First-principles data

Q: What does PBEsol give for BaO6PPd (space group P312)?
A: The formation energy is -1.7 eV/atom.

Q: What does HSE06 give for AgCuGaSc (space group F-43m)?
A: The formation energy is -0.3 eV/atom.